Compound & Space group & System & Functional & Remark & Result \\
\hline
hydroxylated monoclinic ZrO2 (-111) facet with 4.5 μ-OH groups per nm² & - & O atom (bonded to C and Si; one of 3 alike) of intact adsorbed (3-aminopropyl)triethoxysilane, adsorbed at an areal density of 0.75/nm² & PBEsol ΔSCF on r2SCAN+rVV10 geometries & not checked against measurements; a bond of the surface opens & core-level O 1s binding-energy shift (relative to O bonded to C and Si in gaseous APTES) 0.26 eV \\
bare, unpassivated NiSi(010) (space group No. 62, Pnma setting, b shortest) & - & O atom (bonded to C, and to Si of the surface) of intact adsorbed HCHO, adsorbed at an areal density of 0.89/nm² & r2SCAN ΔSCF on r2SCAN+rVV10 geometries & not checked against measurements; the thin slab distorts; the surface is metastable, as it has a lower form & O 1s binding energy shift relative to O bonded to C in gas-phase HCHO (work function of the adsorbate-free surface added) -3.67 eV; O 1s BE shift, initial-state part (adsorbate-free surface WF added, reference: O bonded to C in gas-phase HCHO) 0.13 eV; O 1s BE shift due to final-state effects, referenced to O bound to C in HCHO vapor (WF of the adsorbate-free surface added to the BE) -3.80 eV \\
Si4O5N2 layer on the (001) surface of silicon & - & O atom (bonded to 2 Si at 1.61 to 1.64 Å with an angle of 147°; 2.4 Å from the defect's centre; 0.6 Å into the amorphous Si4O5N2 from the interface) at a regular Si-Si bond with added F (charge 0; spin moment 1 μB; 0.9 Å into the Si from the interface) in a stack & HSE06 ΔSCF & atoms' shifts narrowly missed their lab check; one small model of the interface; the mean of any spin-split line; a bond of the stack has broken & O 1s core-level shift relative to the same atom in the defect-free structure -0.04 eV \\
amorphous SiO2 film with W(110) top and bottom electrodes and 1.8 × 10¹⁴ cm⁻² of extra oxygen & - & added O atom (bonded to 3 W at 1.99 to 2.13 Å; 1.2 Å outside the electrode's outer plane) at interstitial O (1.2 Å outside the electrode's outer plane) in a stack & PBEsol ΔSCF on r2SCAN geometries & atoms' shifts narrowly missed their lab check; one small model of the interface; the stack has a lower, rebuilt form; the shift's zero is unsure by a few tenths of an eV & O 1s binding energy shift with respect to the average in defect-free amorphous SiO2 at 3–5.5 Å from the metal -1.93 eV; initial-state O 1s binding-energy shift with respect to the mean peak position 3–5.5 Å from the metal in amorphous SiO2 without the defect 0.36 eV; O 1s final-state shift relative to the mean line of defect-free amorphous SiO2 between 3 and 5.5 Å from the metal -2.29 eV \\
a-GaZnO (Ga:Zn = 5:1) & - & O atom (neighbours Ga at 1.83 Å (which has 4 O), Ga at 1.90 Å (4 O), Zn at 1.95 Å (4 O)), quenched structure 7, no defects & HSE06 ΔSCF on r2SCAN geometries & not checked against measurements; a learned potential made the glass & O 1s BE shift vs. mean O BE of the defect-free film -0.19 eV \\
a-InGaO (In:Ga = 3:1) & - & O atom (neighbours Ga at 1.88 Å (which has 6 O), In at 2.20 Å (5 O), In at 2.25 Å (6 O), In at 2.26 Å (6 O); 2.52 Å from the defect) at interstitial H (charge -1; as H on metal; nearest metals In at 1.8 Å, In at 1.9 Å, In at 3.0 Å, In at 3.1 Å and In at 3.1 Å) & HSE06 ΔSCF on r2SCAN geometries & not checked against measurements; a learned potential made the glass; usually not the lowest form at this charge; without the cell's charged background, about 0.2 eV higher per unit of positive charge & O 1s BE shift vs. mean O BE of the defect-free film -0.47 eV \\
alpha-tin monoxide & P4/nmm, No. 129 & V(O)-N(O) associate, charge +1, atom: O with 4 Sn at 2.15 to 2.42 Å, 2.4 Å from the defect & HSE06 ΔSCF on r2SCAN geometries & such values missed their lab check & ΔEB(O 1s) relative to the perfect crystal 0.19 eV \\
a-InZnO (In:Zn = 2:1) & - & O atom (neighbours In at 2.13 Å (which has 6 O), In at 2.17 Å (6 O), In at 2.17 Å (5 O); 2.62 Å from the defect) at an O vacancy holding two H (charge 0; as two H on metals; the missing O was bonded to 2 In and 2 Zn; nearest metals Zn at 2.1 Å, In at 2.3 Å, In at 2.5 Å, In at 3.0 Å and Zn at 3.3 Å) & HSE06 ΔSCF on r2SCAN geometries & not checked against measurements; a learned potential made the glass; includes a lasting rearrangement of the glass & O 1s BE shift vs. mean O BE of the defect-free film -0.87 eV \\
amorphous SiO2 film with Mo(110) top and bottom electrodes and 1.8 × 10¹⁴ cm⁻² of extra oxygen & - & O atom (bonded to 1 B at 1.39 Å, 1 Si at 1.64 Å and 1 Mo at 2.38 Å; bonded to the added B; 2.3 Å into the amorphous SiO2 from the electrode's outer plane) at interstitial B (1.7 Å into the amorphous SiO2 from the electrode's outer plane) in a stack & r2SCAN ΔSCF & atoms' shifts narrowly missed their lab check; one small model of the interface; the stack has a lower, rebuilt form; includes a wider rearrangement of the stack & O 1s core-level shift relative to the same atom in the defect-free structure 2.02 eV \\
amorphous In-Ga oxide (In:Ga = 1:5) & - & O atom (neighbours Ga at 1.89 Å (which has 4 O), Ga at 1.92 Å (4 O), Ga at 1.94 Å (4 O)), defect-free, quenched sample 4 & r2SCAN ΔSCF & not checked against measurements; a learned potential made the glass & O 1s BE shift vs. mean O BE of the defect-free film 0.95 eV \\
a-InZnO (In:Zn = 5:1) & - & O atom (neighbours In at 2.07 Å (which has 5 O), In at 2.14 Å (5 O), In at 2.17 Å (6 O), In at 2.64 Å (6 O); 2.57 Å from the defect) at an O vacancy with one H 2.8 Å away (charge -1; as H on metal; the missing O was bonded to 3 In; the metals nearest to the vacant site are In at 1.5 Å, In at 1.9 Å, In at 2.3 Å, In at 2.8 Å and In at 3.4 Å) & LAK ΔSCF on r2SCAN geometries & not checked against measurements; a learned potential made the glass; metals trap two of the electrons, and in HSE06 such forms are almost never as stable as charge +1; without the cell's charged background, about 0.2 eV higher per unit of positive charge & O 1s BE shift vs. mean O BE of the defect-free film -0.32 eV \\
bare MgO(100) surface & - & O atom (bonded to H and C, and to Mg of the surface; donating an H bond to O) of intact adsorbed iPrOH, adsorbed at an areal density of 0.71/nm² & r2SCAN ΔSCF on r2SCAN+rVV10 geometries & not checked against measurements & O 1s core-level shift (CLS) vs. O bonded to H and C in gas-phase iPrOH -1.37 eV; initial-state part of the O 1s shift (relative to O bonded to H and C in gaseous iPrOH) 0.14 eV; final-state (screening) part of the O 1s shift (relative to O bonded to H and C in gaseous iPrOH) -1.51 eV \\
InGaZnO4 in the amorphous state & - & O atom (neighbours Zn at 1.95 Å (which has 4 O), Zn at 1.98 Å (3 O), In at 2.08 Å (5 O), Zn at 2.23 Å (5 O); 2.74 Å from the defect) at an O vacancy with one H 4.2 Å away (charge -1; as H on metal; the missing O was bonded to 2 In, 1 Ga and 1 Zn; the metals nearest to the vacant site are In at 1.6 Å, In at 2.0 Å, Zn at 2.2 Å, Ga at 3.3 Å and Ga at 3.4 Å) & r2SCAN ΔSCF & not checked against measurements; a learned potential made the glass; metals trap two of the electrons, and in HSE06 such forms are almost never as stable as charge +1; without the cell's charged background, about 0.2 eV higher per unit of positive charge & O 1s BE shift vs. mean O BE of the defect-free film -0.33 eV \\
Ga2O3 in the amorphous state & - & O atom (neighbours Ga at 1.86 Å (which has 4 O), Ga at 1.90 Å (5 O), Ga at 2.02 Å (6 O)), quenched structure 8, no defects & r2SCAN ΔSCF & not checked against measurements; a learned potential made the glass & O 1s BE shift vs. mean O BE of the defect-free film -0.01 eV \\
a-GaZnO (Ga:Zn = 1:2) & - & O atom (of a hydroxyl; neighbours Zn at 2.00 Å (which has 4 O), Zn at 2.03 Å (3 O), Zn at 2.05 Å (4 O); H at 0.998 Å; 1.0 Å from the defect) at interstitial H (charge -1; as a hydroxyl; nearest metals Zn at 2.4 Å, Zn at 2.4 Å, Zn at 2.4 Å, Zn at 2.7 Å and Ga at 2.9 Å) & r2SCAN ΔSCF & a learned potential made the glass; it may ionize in a larger cell; metals trap two of the electrons, and in HSE06 such forms are almost never as stable as charge +1; includes a lasting rearrangement of the glass; without the cell's charged background, about 0.2 eV higher per unit of positive charge & O 1s BE shift vs. mean O BE of the defect-free film 0.88 eV \\
Al2O3 layer on the (001) surface of silicon & - & O atom (bonded to 2 Al at 1.72 to 1.76 Å with an angle of 139°; 3.2 Å from the defect's centre; 1.9 Å into the amorphous Al2O3 from the interface) at a Si dangling bond (backed by three Si) with P in place of the Si (charge 0; 0.7 Å into the Si from the interface) in a stack & r2SCAN ΔSCF on HSE06 geometries & atoms' shifts narrowly missed their lab check; one small model of the interface & O 1s XPS peak shift toward higher binding energy from the average position inside the amorphous Al2O3 before the defect is introduced -2.20 eV \\
bilayer of a-HfO2 on top of a-Al2O3 & - & O atom (bonded to 3 Al at 1.73 to 1.94 Å; 3.7 Å from the defect's centre; 3.7 Å into the amorphous Al2O3 from the interface) at interstitial H (charge -1; 4.7 Å into the amorphous Al2O3 from the interface) in a stack & HSE06 ΔSCF & atoms' shifts narrowly missed their lab check; one small model of the interface; not converged with the cell's size & O 1s core-level shift relative to the same atom in the defect-free structure -0.46 eV \\
bilayer of a-HfO2 on top of a-InGa3Zn2O8 & - & O atom (bonded to 1 H at 0.96 Å, 1 Ga at 1.86 Å and 1 Zn at 2.02 Å; bonded to the added H; 0.4 Å into the amorphous InGa3Zn2O8 from the interface) at Si on Ga's site with added H (charge +2; 1.8 Å into the amorphous InGa3Zn2O8 from the interface) in a stack & r2SCAN ΔSCF on HSE06 geometries & atoms' shifts narrowly missed their lab check; one small model of the interface; includes a wider rearrangement of the stack & O 1s XPS peak shift toward higher binding energy from the average position inside the amorphous InGa3Zn2O8 before the defect is introduced 1.83 eV \\
SiO2 on the polar faces of GaN & - & added O atom (bonded to 4 Ga at 1.98 to 2.22 Å; 1.4 Å into the GaN from the interface at the Ga face (0001) of GaN) at an N vacancy with added O (charge 0; spin moment 1 μB; 1.4 Å into the GaN from the interface at the Ga face (0001) of GaN) in a stack & HSE06 ΔSCF & atoms' shifts narrowly missed their lab check; one small model of the interface; the mean of any spin-split line; includes this model's interface dipole & O 1s XPS peak shift toward higher binding energy from the average position inside the amorphous SiO2 before the defect is introduced -0.19 eV \\
β-Ga2O3(-201) capped with amorphous SiO2 & - & O atom (bonded to 3 Si at 1.77 to 1.79 Å; 4.8 Å from the defect's centre; 4.2 Å into the amorphous SiO2 from the interface) at an O vacancy (charge +2; 1.3 Å into the amorphous SiO2 from the interface) in a stack & HSE06 ΔSCF & atoms' shifts narrowly missed their lab check; one small model of the interface; includes a wider rearrangement of the stack; atoms move off their sites; includes this model's interface dipole & O 1s core-level binding-energy shift vs. the mean line in undefected β-Ga2O3 4.14 eV \\
In2O3 in the amorphous state & - & O atom (neighbours In at 2.17 Å (which has 6 O), In at 2.18 Å (6 O), In at 2.29 Å (6 O), In at 2.37 Å (6 O)), quenched structure 5, no defects & HSE06 ΔSCF on r2SCAN geometries & not checked against measurements; a learned potential made the glass & O 1s BE shift vs. mean O BE of the defect-free film -0.62 eV \\
hydroxylated h-La2O3(0001) with 10.0 OH nm⁻² & - & surface O atom (bonded to H and La, and to Al of the adsorbate; donating an H bond to O; 0.4 Å above the adsorbate-free surface's top heavy atom) beside the adsorbed product of the step O-H* + O-AlEt2* → (O)2AlEt* + C2H6 (earlier: AlEt3 monomer binds at O-H and loses Et as C2H6), adsorbed at an areal density of 0.83/nm² & r2SCAN ΔSCF on r2SCAN+rVV10 geometries & its lab check passed, but had no case like this; one of several forms of this termination; the surface is metastable, as it has a lower form; the substrate's O line converged slowly; the product may have lower forms; a little less sure, as it converged slowly & XPS chemical shift of O 1s from the substrate component 2.61 eV; O 1s final-state shift vs. the substrate line 1.57 eV \\
a-InGaO (In:Ga = 2:1) & - & O atom (of those within 4 Å) whose 1s level changes most at interstitial H (charge -1) & HSE06 ΔSCF on r2SCAN geometries & not checked against measurements; a learned potential made the glass; without the cell's charged background, about 0.2 eV higher per unit of positive charge; some sites aren't minima in HSE06; some sites include a lasting rearrangement of the glass; most sites probably have a lower form & O 1s core-level shift (CLS) averaged over 32 sites and referenced to the mean O binding energy in the defect-free film -0.34 eV; Eb(O 1s, lowest of 32 sites) − Eb(O 1s, defect-free film mean) -0.91 eV; Eb(O 1s, highest of 32 sites) − Eb(O 1s, defect-free film mean) 0.58 eV; mean core-level binding-energy shift ΔEB of O 1s (10 sites bonded to 2 In and 1 Ga, zero at the O average of the defect-free film) -0.56 eV; mean core-level binding-energy shift ΔEB of O 1s (3 sites bonded to 2 In and 2 Ga, zero at the O average of the defect-free film) -0.25 eV; mean O 1s core-level binding-energy shift over the 6 sites bonded to 3 In (relative to the O mean in the defect-free film) -0.25 eV \\
amorphous In-Ga-Zn oxide (In:Ga:Zn = 2:1:3) & - & O atom (neighbours Ga at 1.84 Å (which has 4 O), Zn at 2.01 Å (3 O), Zn at 2.07 Å (4 O), In at 2.23 Å (6 O); 2.29 Å from the defect) at an O vacancy (charge +2; the missing O was bonded to 1 Ga and 2 Zn; nearest metals Zn at 2.0 Å, Ga at 2.4 Å, Zn at 2.7 Å, Zn at 2.8 Å and Ga at 3.3 Å) & r2SCAN ΔSCF & not checked against measurements; a learned potential made the glass; includes a lasting rearrangement of the glass; without the cell's charged background, about 0.2 eV higher per unit of positive charge & O 1s BE shift vs. mean O BE of the defect-free film 0.46 eV \\